Simulation summary

Formula & Symmetry & Case & Functional & Remark & Mean Fermi velocity vF [×10⁵ m/s] \\
\hline
B1 zirconium mononitride & - & r2SCAN structure & LAK & - & 10.8 \\
tetragonal intermetallic HfAu & P4/nmm, tetragonal & r2SCAN structure & hybrid DFT (HSE06) & - & 6.89 \\
gamma-TiH & P42/mmc & r2SCAN structure & LAK & the lattice has imaginary phonons at 295 K in one or more functionals & 3.63 \\
CaZn2Al2 & I4/mmm & r2SCAN structure & LAK & - & 9.92 \\
orthorhombic niobium platinum germanide (NbPtGe) & Pnma, orthorhombic & r2SCAN structure, axes b < a < c & r2SCAN + spin-orbit coupling & - & 2.78 \\
cubic potassium metal (K) & Im-3m, cubic & r2SCAN structure & DFT (r2SCAN) & - & 8.42 \\
tetragonal lanthanum osmium silicide (LaOsSi₃) & I4mm, tetragonal & r2SCAN structure & r2SCAN + spin-orbit coupling & - & 5.71 \\
hexagonal intermetallic LiPd & P-6m2, hexagonal & r2SCAN structure & DFT-PBEsol & - & 8.59 \\
kingstonite (Rh₃S₄) & C2/m, monoclinic & r2SCAN structure, axes c < a < b & DFT-PBEsol & - & 2.50 \\
cubic zirconium dodecaboride (ZrB₁₂) & Fm-3m, cubic & r2SCAN structure & DFT-PBEsol & - & 11.2 \\
MgGa2 & P63/mmc & r2SCAN structure & LAK & - & 9.40 \\
orthorhombic strontium aluminum silicide (Sr₃Al₂Si₂) & Immm, orthorhombic & r2SCAN structure, axes a < b < c & hybrid DFT (HSE06) & - & 5.41 \\
half-Heusler MgCuBi & - & r2SCAN structure & DFT (r2SCAN) & - & 7.85 \\
hexagonal intermetallic La₅RuPb₃ & P6₃/mcm, hexagonal & r2SCAN structure & DFT (r2SCAN) & - & 2.31 \\
orthorhombic intermetallic CaSn & Cmcm, orthorhombic & r2SCAN structure, axes c < a < b & r2SCAN + spin-orbit coupling & - & 5.40 \\
hexagonal intermetallic NbAu₂ & P6/mmm, hexagonal & r2SCAN structure & r2SCAN + spin-orbit coupling & the lattice has imaginary phonons at 295 K in one or more functionals & 7.77 \\
skutterudite rhodium triphosphide & - & r2SCAN structure & r2SCAN + spin-orbit coupling & its Fermi surface is small, so slight doping could change this greatly & 3.94 \\
Heusler Cu₂ZrAl & - & r2SCAN structure & LAK & - & 7.61 \\
tetragonal niobium nickel silicide (Nb₄NiSi) & P4/mcc, tetragonal & r2SCAN structure & DFT (r2SCAN) & - & 2.42 \\
BaCuN & C2/c & r2SCAN structure, axes b < c < a & DFT-PBEsol & its Fermi surface is small, so slight doping could change this greatly; it has a gap, or nearly one, in some functional, so may be no metal & 2.09 \\
tetragonal yttrium nickel boride (YNiB₄) & I4/mmm, tetragonal & r2SCAN structure & LAK & - & 3.51 \\
orthorhombic calcium platinum germanide (CaPtGe₂) & Immm, orthorhombic & r2SCAN structure, axes a < b < c & LAK & - & 6.60 \\
rhombohedral lithium barium magnesium germanide (Li₂BaMg₂Ge₂) & R-3m, rhombohedral & r2SCAN structure & DFT-PBEsol & - & 4.07 \\
full-Heusler Ni₂ZrSn & - & r2SCAN structure & hybrid DFT (HSE06) & - & 5.84 \\